DFT results

Formula  Space group  Case  Method  Remark  Result
hexagonal ThCoSn  P-62m, no. 189  -  PBEsol  -  modulus of rigidity 54 GPa; elastic modulus (E) 143 GPa
orthorhombic Y₂BeO₄  Fddd, no. 70  -  r2SCAN  -  E_f -3.5 eV per atom
orthorhombic K₂RhO₃  Immm, no. 71  -  r2SCAN  -  atomic volume 17 Å3/atom
monoclinic YNiRuIrPdZn  P2₁/c, no. 14  -  r2SCAN  -  computed energy gap 0.0 eV
LaCu3O6  P42/nmc  -  r2SCAN  -  E_f -1.3 eV per atom
monoclinic CuInSn₂SiN₄  Pc, no. 7  -  r²SCAN+rVV10  -  E_f -0.2 eV per atom
hexagonal Ni₃RuSb₃  P6₁22, no. 178  -  r²SCAN+rVV10  -  atomic volume 16 Å3/atom
SrGe4  R-3m  -  r²SCAN+rVV10  -  E_f -0.3 eV per atom
tetragonal La₂RuZn₄  P4/nmm, no. 129  -  r2SCAN  -  D_calc 7.63 g/cm3; signed distance to the hull of all other phases (positive above) -10 meV/atom; cohesion energy 3.25 eV per atom; electronic DOS g(EF) 0.25 per eV per atom
monoclinic LaBiZnO₄  P2₁, no. 4  NSP calculation  r²SCAN+rVV10  -  D_calc 7.10 g/cm3; cohesion energy 4.98 eV per atom
AgVO2(NO3)  P21/m  -  HSE06+D3  -  atomic volume 13 Å3/atom
Y11Ti9N20  P3  no spin  r2SCAN  -  D_calc 5.49 g/cm3; cohesion energy 6.41 eV per atom; electronic DOS g(EF) 0.233 per eV per atom
orthorhombic Nb₂Mn₄Ga₃C₃  Cmcm, no. 63  double counting: fixed, bands: r2scan, kelvin: 600  r²SCAN+DMFT at 600 K with a fixed double counting, paramagnetic  -  paramagnetic DMFT band gap 0.0 eV; largest long-time local moment (z component, paramagnetic DMFT) 1.21 μ_B; largest equal-time local moment ⟨m_z²⟩^(1/2) from dynamical mean-field theory (DMFT) 2.29 μ_B
trigonal MnOs₂B₂  P-3m1, no. 164  -  LDA  -  magnetization allowing for noncollinear spins 0.00 T; energy gain of the most stable spin configuration, collinear or otherwise, over ferromagnetic alignment 201 meV per magnetic atom
trigonal FePdPtCr₂Te₄  P3m1, no. 156  -  r2SCAN  -  E_f -0.2 eV per atom
MgBe2H6  C2/c  -  r2SCAN  -  average H₂ desorption energy for complete release 0.45 eV per molecule; theoretical weight loss on complete H₂ release 12.50 %
orthorhombic YRhGaSb₃  Cmcm, no. 63  -  r²SCAN+rVV10  -  D_calc 7.85 g/cm3; signed distance to the hull of all other phases (positive above) 314 meV/atom; cohesion energy 4.06 eV per atom; electronic DOS g(EF) 0.38 per eV per atom
tetragonal Tl₃Cu₈Co₂S₈  I4/mmm, no. 139  double counting: fixed, bands: r2scan, kelvin: 600  r²SCAN+DMFT at 600 K with a fixed double counting  -  spectral weight on magnetic ions normalised to the total at the poorer edge of the DMFT energy gap, assigned 0 if there is no gap or a broad band sets it 0.00 %
GdTi4Fe5  P4/mmm  (001) surface  r2SCAN  -  surface energy σ 1.3 J m⁻²
monoclinic Sc₂RhO₅  Cc, no. 9  -  HSE06  -  atomic volume 11 Å3/atom
cubic In₃Ge₂  Pm-3m, no. 221  -  r2SCAN  -  atomic volume 24 Å3/atom
Mo6AgC  R-3m  -  r2SCAN  -  E_f 0.4 eV per atom
tetragonal ordered Mg₀.₂₅Hg₀.₂₅Zn₀.₅Te  I-42m, no. 121  light: sun, lifetime: 1, gap: HSE06, bands: semilocal  HSE06, with r²SCAN's spin-orbit correction  -  computed bandgap of the PV cell absorber 1.62 eV
trigonal BTe  P-3, no. 147  -  r²SCAN+rVV10  -  atomic volume 21 Å3/atom
orthorhombic Hf₃WN₆  Pcca, no. 54  -  r2SCAN  -  atomic volume 12 Å3/atom
tetragonal LiCd₂InTe₄  I-42m, no. 121  -  HSE06  -  computed energy gap 1.9 eV
spinel tricobalt tetrasulfide  -  -  HSE06  -  computed smallest direct gap 2.10 eV
monoclinic C₁₆H₈N₄Se  P2₁, no. 4  -  r²SCAN+D4  -  D_calc 1.83 g/cm3; signed distance to the hull of all other phases (positive above) 279 meV/atom
K2NiC25N(PF6)F4  P1  -  r²SCAN+rVV10  -  atomic volume 13 Å3/atom
tetragonal Ni₈Sn  I4/mmm, no. 139  -  PBEsol  -  atomic volume 11 Å3/atom
monoclinic yttrium monocarbide  C2/m, no. 12  -  r²SCAN+rVV10  the magnetic order is undecided  net magnetization 0.1 μ_B/atom
monoclinic TaNb₂Te₅  C2/m, no. 12  -  rev-vdW-DF2  -  E_f -0.4 eV per atom